RPBE ΔSCF on r2SCAN+rVV10 geometries run on clean Re(0001) surface, surface Re atom (bonded to 9 Re, and to Si of the adsorbate; level with the adsorbate-free surface's top heavy atom; one of 2 alike) beside the adsorbed product of the step SiMe3(NMe2) → SiMe3* + NMe2*, coverage 0.95 per nm² (remark: its lab check passed, but had no case like this; the product may have lower forms) finished: core-level Re 4f7/2 binding energy (from the Fermi level, calibrated to one measured line) = 40.31 eV, core-level Re 4f7/2 binding-energy shift (relative to the substrate's own line) = -0.12 eV